DFT results

An ordered alloy with Mg on 1 of 8 Ga sites in GaAs in F-43m (neutral Ga7MgAs8 cell of symmetry F-43m, in shear on (111) along [11-2], other stresses relaxed) was studied in r²SCAN, where its d(Ga–As) of the most stretched bond at shear strain γ = 0% equals 2.487 Å, its d(Ga–As) of the most stretched bond at shear strain γ = 1.4% equals 2.491 Å, its d(Ga–As) of the most stretched bond at shear strain γ = 3.5% equals 2.497 Å, its d(Ga–As) of the most stretched bond at shear strain γ = 7% equals 2.506 Å, its d(Ga–As) of the most stretched bond at shear strain γ = 10.5% equals 2.517 Å and its d(Ga–As) of the most stretched bond at shear strain γ = 14% equals 2.527 Å.